Pd₄H in Pm3̄m was studied in r²SCAN, where its shear modulus G equals 42 GPa and its elastic modulus equals 118 GPa.
Within r²SCAN, EuPd2Al in Pnma is found to have a shear modulus G of 29 GPa and an elastic modulus of 79 GPa.
IrLu₇Gd₈O₂₄ in P1̄ was studied in r²SCAN, where its shear modulus G equals 72 GPa and its elastic modulus equals 189 GPa.
Within r²SCAN, KSi₃As₃ in Pbam is found to have a shear modulus G of 21 GPa and an elastic modulus of 51 GPa.
Within r2SCAN+rVV10, In₅Ba₂As₅ in Pnma is found to have a shear modulus G of 28 GPa and an elastic modulus of 71 GPa.
Pd₅Gd in Cmmm was studied in r²SCAN, where its shear modulus G equals 47 GPa and its elastic modulus equals 127 GPa.
Ru₃CoY₂ in R3̄m was studied in r2SCAN+rVV10, where its shear modulus G equals 39 GPa and its elastic modulus equals 107 GPa.
CoLuC₂ in Amm2 was studied in r²SCAN, where its shear modulus G equals 108 GPa and its elastic modulus equals 272 GPa.